DFT results

r²SCAN predicts that the monoclinic Au2Ag7Ga2(010) surface [C2/m, #12] (12.0-Å-thick slab) has a surface energy γ of 1.12 J/m^2. PBEsol gives Br substituting for S (site 1 of 2) in a sheet of Zr3S5Te (1 in 20) (remark: doubtful) a vacuum work function of 5.04 eV. HSE06 predicts that substitutional zirconium on the hafnium site in rhombohedral MgV2HfO6 [R3, #146] (site fraction 1/4) (remark: doubtful) has a computed largest spacing between adjacent energy levels near the Fermi level of 2.298 eV. SOGGA gives the hexagonal Zr2Ge(10-10) surface [P-62m, #189] (6.4-Å-thick slab) a D(E) averaged from about 0.2 eV below to about 0.2 eV above EF of 1.594 states/eV per atom.